When tetragonal Pt6YSb (P4/mmm, tetragonal) is calculated with HSE, the computed band gap is 0.00 eV.

When C6H2Cl3I (P21/c) is calculated with HSE, the computed band gap is 4.27 eV.

We ran HSE on monoclinic aluminum oxide (Al2O3) (C2/c, monoclinic) and found that its computed band gap is 6.80 eV. Experimentally, Al2O3 (α, R-3c) has a band gap of 8.8 eV (direct).

When Cs2PbPuO6 (C2/m) is calculated with HSE, the computed band gap is 1.65 eV.